crystal & symmetry & functional & remark & formation energy [eV atom⁻¹] \\
\hline
Ta-Nb compound Ta2Nb & P-3m1 & hybrid DFT (HSE06) & doubtful: it includes the strain energy of another functional's geometry & -0.01 \\
Ti6CON & P42nm & DFT (r2SCAN) & - & -1.43 \\
Zr-Ti-Nb-Bi compound ZrTi5NbBi & Amm2 & DFT-PBEsol & - & -0.06 \\
Ta-Mo compound Ta3Mo5 & Im-3m & PET-OMat-S (machine-learned potential) & - & -0.15 \\
platinum nickel phosphide (Pt6Ni5P) & Immm & r2SCAN+rVV10 & doubtful: it includes the strain energy of another functional's geometry & -0.13 \\
Cu-Pd-Au-In compound CuPd5Au6In4 & Fmmm & BLYP & doubtful: it includes the strain energy of another functional's geometry & -0.15 \\
Cs2GeCl5Br & I4mm & MACE-MPA-0 (machine-learned potential) & - & -1.50 \\
NiZnAl4 & I41/amd & BEEF-vdW & doubtful: it includes the strain energy of another functional's geometry & -0.20 \\
ordered Zr1.5Ti0.5B & Cm & optB88-vdW & - & -0.46 \\
ordered Ba0.25Sr0.75O2 & Pmm2 & vdW-DF-cx & doubtful: it includes the strain energy of another functional's geometry & -2.11 \\
BaRhIrSn2 & P4/nmm & DFT (r2SCAN) & - & -0.58 \\
CsRbCa2H6 & Fm-3m & DFT-PBEsol & - & -0.44 \\
tantalum platinum silicide (TaPtSi) & Pnma & DFT (LDA) & - & -0.77 \\
strontium gold antimonide (Sr2Au2Sb) & Immm & hybrid DFT (HSE06) & - & -0.79 \\
Hf3Ti2Se8Te2 & Cm & rVV10 & - & -1.08 \\
Sn2Ge2SeTe3 & Cm & DFT (r2SCAN) & - & -0.17 \\